Calculated properties

Ti3WC4 (space group R-3m) was studied in DFT (PBEsol), where its lattice constant a equals 3.040 Å and its lattice constant c equals 29.92 Å.

Within DFT (PBEsol), SnGe4SiN8 (space group Pm) is found to have a lattice constant a of 8.087 Å, a lattice constant b of 3.116 Å and a lattice constant c of 8.174 Å.

Within r2SCAN meta-GGA, Zn3BeS4 (space group P3m1) is found to have a lattice constant a of 3.714 Å and a lattice constant c of 12.26 Å.

Within DFT (PBEsol), In_Ge in zinc metagermanate ilmenite (substitution level 1/8) is found to have a lattice constant a of 5.039 Å, a lattice constant c of 13.83 Å, a mean distance from the doped site to its 6 nearest neighbours of 2.132 Å and a change in volume per atom of 2.001 %.

Ni2Fe3 (space group C2/m) was studied in DFT (PBEsol), where its lattice constant a equals 11.49 Å, its lattice constant b equals 3.970 Å, its lattice constant c equals 2.421 Å, its density equals 8.681 g/cm³, its mean distance to the nearest neighbour equals 2.400 Å and its β of the conventional cell equals 99.22 °.

Within DFT (PBEsol), In_Hf (site 1 of 2) in TiZrHf2O8 (space group Pm) (substitution level 1/4) is found to have a lattice constant a of 5.735 Å, a lattice constant b of 3.409 Å, a lattice constant c of 7.331 Å, a mean distance from the doped site to its 7 nearest neighbours of 2.211 Å and a change in volume per atom of 1.205 %.

Within DFT (PBEsol), In_Sn in Nb2CSn MAX phase (substitution level 1/8) is found to have a lattice constant a of 3.219 Å, a lattice constant c of 13.84 Å, a mean distance from the doped site to its 12 nearest neighbours of 3.099 Å and a change in volume per atom of -0.132 %.

Within r2SCAN meta-GGA, Al2NiCo (space group P21) is found to have a lattice constant a of 4.565 Å, a lattice constant b of 4.559 Å and a lattice constant c of 4.572 Å.

Within DFT (PBEsol), SnSiGe2 (space group Pmm2) is found to have a lattice constant a of 4.096 Å, a lattice constant b of 4.145 Å and a lattice constant c of 5.846 Å.

Cu5W (space group P6322) was studied in DFT (PBEsol), where its lattice constant a equals 4.451 Å and its lattice constant c equals 8.540 Å.

Within DFT (PBEsol), Sn2Si3 (space group C2/m) is found to have a lattice constant a of 7.150 Å, a lattice constant b of 4.129 Å and a lattice constant c of 17.29 Å.

Within DFT (PBE), InScYN3 (space group P3m1) is found to have a lattice constant a of 3.357 Å, a lattice constant c of 8.047 Å, a density of 6.145 g/cm³, a mean distance to the nearest neighbour of 2.331 Å and a shortest distance between two atoms of 2.273 Å.

Ga_Cd in ZnCdS2 (space group P3m1) (substitution level 1/9) was studied in DFT (PBEsol), where its lattice constant a equals 3.933 Å, its lattice constant c equals 6.523 Å, its mean distance from the doped site to its 4 nearest neighbours equals 2.370 Å and its change in volume per atom equals -0.341 %.

F substituting for O in RhO2 (space group P42/mnm) (1 in 16) was studied in r2SCAN meta-GGA, where its lattice constant a equals 4.506 Å, its lattice constant c equals 3.100 Å, its mean distance from the doped site to its 3 nearest neighbours equals 2.066 Å and its change in volume per atom equals 1.070 %.

Within DFT (PBEsol), Sn_Mg (next to 10 Mg and 2 Pb) in PbMg5 (space group P-62m) (substitution level 1/30) is found to have a lattice constant a of 5.534 Å, a lattice constant c of 5.316 Å, a mean distance from the doped site to its 12 nearest neighbours of 3.224 Å and a change in volume per atom of 0.146 %.

Ti3Se2O4 (space group C2) was studied in DFT (PBE), where its lattice constant a equals 5.914 Å, its lattice constant b equals 11.40 Å and its lattice constant c equals 6.768 Å.

K5RbCl6 (space group C2/m) was studied in DFT (PBEsol), where its lattice constant a equals 7.684 Å, its lattice constant b equals 13.31 Å, its lattice constant c equals 7.682 Å, its density equals 2.214 g/cm³, its mean distance to the nearest neighbour equals 3.096 Å and its β of the conventional cell equals 109.5 °.

ZnMg2Si2 (space group P2/c) was studied in DFT (PBEsol), where its lattice constant a equals 5.537 Å, its lattice constant b equals 4.969 Å, its lattice constant c equals 7.246 Å, its density equals 3.040 g/cm³, its mean distance to the nearest neighbour equals 2.549 Å and its β of the conventional cell equals 111.2 °.

Within DFT (PBEsol), Al_Si in nickel monosilicide (space group Pmmn) (12.5% Al doping) is found to have a lattice constant a of 2.944 Å, a lattice constant b of 3.279 Å, a lattice constant c of 4.724 Å, a mean distance from the doped site to its 6 nearest neighbours of 2.411 Å and a change in volume per atom of 0.829 %.

Within DFT (PBE), Cu_Co in B20 cobalt monogermanide (25% Cu doping) is found to have a lattice constant a of 4.699 Å, a mean distance from the doped site to its 13 nearest neighbours of 2.688 Å and a change in volume per atom of 4.160 %.

BaCsI3 (space group Pnma) was studied in DFT (PBEsol) (remark: doubtful: a label or description may not fit the structure that was computed), where its lattice constant a equals 9.080 Å, its lattice constant b equals 5.246 Å, its lattice constant c equals 20.22 Å, its density equals 4.488 g/cm³, its mean distance to the nearest neighbour equals 3.490 Å and its mean distance from Cs to its 8 nearest neighbours equals 3.921 Å. Experiment gives BaCsI3 (phase not stated) a density of 4.8 g/cm³ (single crystal, Eu-doped).

Ga4TeSeS2 (space group R3m) was studied in PBE+D3(BJ), where its lattice constant a equals 3.767 Å and its lattice constant c equals 47.08 Å.

Se substituting for P in Al2NP (space group P3m1) (11.1% Se) was studied in DFT (PBEsol), where its lattice constant a equals 3.470 Å, its lattice constant c equals 5.801 Å, its mean distance from the doped site to its 4 nearest neighbours equals 2.409 Å and its change in volume per atom equals 1.250 %.

Within PBE+D3(BJ), S_Br in CdI2-type magnesium bromide (biaxial ε_∥ = -0.5% on (0001), doping level 1/18) is found to have a lattice constant a of 3.795 Å, a lattice constant c of 6.228 Å, a mean distance from the doped site to its 3 nearest neighbours of 2.488 Å and a change in volume per atom of -0.876 %.